Calculated properties

Within r2SCAN meta-GGA, WAl (space group P-6m2) is found to have a lowest optical phonon at the zone centre (negative if imaginary) of 181.9 cm⁻¹.

Within HSE12, PdV (space group Pmma) (uniaxially strained by -0.75% along [100]) is found to have a lowest optical phonon at the zone centre (negative if imaginary) of -341.5 cm⁻¹.

MgCu2In (space group Fm-3m) was studied in DFT-LDA, where its lowest optical phonon at the zone centre (negative if imaginary) equals 108.8 cm⁻¹.

ZnGaAlSeTe3 (space group P1) was studied in SevenNet-l3i5 (machine-learned potential), where its lowest optical phonon at the zone centre (negative if imaginary) equals 63.98 cm⁻¹.

Within SevenNet-l3i5 (machine-learned potential), Mo2TiCN2 (space group Cm) is found to have a lowest optical phonon at the zone centre (negative if imaginary) of 148.7 cm⁻¹.

Within PET-OMAD-S (machine-learned potential), Ti4C2SiSn (space group P-6m2) is found to have a lowest optical phonon at the zone centre (negative if imaginary) of 87.39 cm⁻¹.

Within DFT (PBEsol), Pt3Ta2 (space group I4/mmm) is found to have a lowest optical phonon at the zone centre (negative if imaginary) of 67.41 cm⁻¹.

Within PET-MAD-S 1.6 (machine-learned potential), rocksalt CdSe (biaxially strained by +2.4% in the (110) plane, cell otherwise fixed) is found to have a lowest optical phonon at the zone centre (negative if imaginary) of 59.85 cm⁻¹.